DFT results

compound  symmetry  method  remark  result
Cd2Mn3O8  C2/m  r2SCAN+U  -  conduction-band density-of-states effective mass 3.2 m₀; Nc at 300 K 1.4e+20 per cm³; energy separation to the next conduction band of the same spin 0.04 eV; energy distance to the bottom of the conduction band of opposite spin 0.59 eV; effective hole mass 3.4 m₀; valence-band density-of-states effective mass 3.3 m₀
C26H38N2  P-1  r2SCAN+rVV10  -  volume per atom 8.1 Å^3/atom
ordered KLiTe0.5Se0.5  P4mm  r2SCAN+rVV10  -  first-neighbor distance r(Li–Se) 2.69 Å; first-neighbor distance r(Li–Te) 2.80 Å; first-neighbor distance r(K–Li) 3.31 Å; first-neighbor distance r(K–Se) 3.38 Å
Rh3Ir5  Pmm2  r²SCAN  metallic, and in good metals electrons carry most of the heat  ratio of bulk to shear moduli (K/G) 1.62; vl 5.75 km s⁻¹; vt 3.35 km s⁻¹; average sound velocity 3.71 km s⁻¹; ΘD 458 K; κ_min 1.2 W m-1 K-1
LiBa2AlC4N8  P2_12_12_1  r²SCAN  -  ΔEf -0.82 eV atom⁻¹
ZnFe2Cr  Cmmm  r²SCAN  -  site-projected magnetic moment of Cr -0.39 Bohr magnetons; site-projected magnetic moment of Fe 2.65 Bohr magnetons; site-projected magnetic moment of Zn -0.05 Bohr magnetons
Ca2NiSi3  Fmmm  r²SCAN  -  elastic stiffness C44 39.0 GPa; elastic stiffness C55 66.7 GPa; elastic stiffness C66 38.9 GPa
Pd4MgLa2Ge3  P-4m2  r²SCAN  -  average Bader charge of La 1.58 e; average Bader charge of Mg 1.51 e; average Bader charge of Pd -0.99 e; average Bader charge of Ge -0.24 e
CoCeKF6  P-31c  r2SCAN+U  -  ΔE_hull 136 meV per atom; calculated density 3.67 g/cm³
NbCo2B2  I4/mmm  r²SCAN  -  volume per atom 9.6 Å^3/atom
Os4LaB4  P4_2/n  r²SCAN  -  imaginary part of the interband dielectric function at 0.5 eV 14; imaginary part of the interband dielectric function at 0.75 eV 15; imaginary part of the interband dielectric function at 1 eV 15; imaginary part of the interband dielectric function at 1.25 eV 21; imaginary part of the interband dielectric function at 1.5 eV 21; imaginary part of the interband dielectric function at 2 eV 18
V4W2Al3  P-1  r²SCAN  -  ratio of absorption cross-section to particle volume for a small sphere suspended in water at wavelengths of 400 to 700 nm 11 μm²/μm³; ratio of absorption cross-section to particle volume for a small sphere suspended in water at wavelengths of 700 to 1350 nm 4.5 μm²/μm³